Simulation summary

formula	symmetry	case	theory	remark	result
NbFeB	P$\bar{6}$2m	-	r²SCAN	-	formation energy -0.5 eV per atom
lead titanium molybdenum oxide Pb2TiMoO7	Ima2, orthorhombic	-	r²SCAN	-	mass density 7.48 g/cc; energy relative to the most stable decomposition products 127 meV per atom; cohesive energy of the solid 5.36 eV per atom
tungsten tetrabromide oxide (WOBr$_4$)	I4	-	r2SCAN+rVV10	-	mass density 5.50 g/cc; energy relative to the most stable decomposition products -31 meV per atom; cohesive energy of the solid 3.86 eV per atom
SrIrIn$_4$	Fmmm	treated as non-magnetic	r²SCAN	-	mass density 8.13 g/cc; cohesive energy of the solid 3.43 eV per atom; D(E$_F$) 0.388 per eV per atom
Rb$_2$NaInP$_2$	Ibam	-	HSE06, on r2SCAN's cells	-	HSE06 bandgap pressure coefficient dE_g/dP 154.3 meV per GPa
LiYS$_2$	C2/m	-	HSE06	-	computed VBM–CBM gap 2.3 eV
LaIrGe	P2$_1$3	-	r²SCAN	-	volume 23 Å³ per atom
KYCo2O5	P-421m	-	r2SCAN+U	-	volume 12 Å³ per atom
YPt$_5$	P6$_3$mc	-	r²SCAN	-	volume 18 Å³ per atom
Tl2ZrF6	P-3m1	-	HSE06	-	computed smallest direct band-gap energy E$_g$,dir 6.28 eV
népouite (1:1 nickel phyllosilicate)	P31m	-	r2SCAN+U	the magnetic order is undecided	largest atom-resolved magnetic moment 1.71 μB; μ_0M_s 0.39 T; ferromagnetic stabilization energy relative to the lowest competing magnetic order 0.0 meV per magnetic atom
gamma-Be$_2$(BO$_3$)F	-	-	GGA-PBE	-	mass density 2.18 g/cc; energy relative to the most stable decomposition products -88 meV per atom; cohesive energy of the solid 6.27 eV per atom
SrMgSe$_2$	R$\bar{3}$m	-	r2SCANh	-	formation energy -1.9 eV per atom
SrMgBi	I4/mmm	treated as non-magnetic	r²SCAN	-	bulk modulus 37 GPa
Mn$_3$Ti$_3$O$_8$	C2/m	-	r2SCANh	-	E$_g$ (r2SCANh) 1.07 eV; E$_g$,dir − E$_g$ (r2SCANh) 0.19 eV
TmScF$_6$	P$\bar{6}$	-	r²SCAN	4f moments left out	total magnetic moment per atom 0.0 μB per atom